Calculated properties

r²SCAN molecular dynamics run on rearranged form of amorphous HfO2 with F, then modified (added HF: 1.7 per nm²), recoil ejection of HfF from the surface, 12.23 eV recoil of HfF as a whole along the outward surface normal, 4 Hf-F and 1 Hf-O bonds to the surface, Hf 1.84 Å below the highest atom, 1.19 nm² cell, 0 K, single trajectory, departing fragment = kicked atoms plus any ligands still attached, minus any atoms that broke away (remark: may be off, as the trajectory didn't conserve energy well; a learned potential made the glass) finished: height gained by the departing fragment at t = 191.8 fs = 3.51 Å, height gained by the departing fragment at t = 250.3 fs = 4.00 Å, height gained by the departing fragment at t = 305.8 fs = 4.50 Å, height gained by the departing fragment at t = 368.8 fs = 5.01 Å